Task: estimate the r2SCAN + T-matrix and Boltzmann transport result for interstitial Ti (Ti_i) in C [Fd-3m, No. 227] (charge q = 0, n_def = 1×10²⁰ cm⁻³) (remark: this method missed its lab check).
Answer: phonon thermal conductivity degradation (T = 300 K) 79 % and thermal resistivity increment ΔW (300 K) 1.6 m K/kW

Task: estimate the PBEsol (partly with r2SCAN force constants) + T-matrix and Boltzmann transport result for a Mg substitutional on C (MgC) in 4H-SiC (4H, Mg_C(k), q = +2, 2 unpaired spins, relaxed off-center, no phonon–carrier scattering, n_def = 1×10²⁰ cm⁻³, orientational average) (remark: the same calculation in r2SCAN missed its lab check on dopants that give free carriers; the defect's scattering is probably a little low; leaves out scattering by the defect's spin or reorientation; may not be converged in the phonon mesh; from a small supercell, whose images affect the defect strongly).
Answer: phonon thermal conductivity degradation (T = 300 K) 67 % and thermal resistivity increment ΔW (300 K) 4.8 m K/kW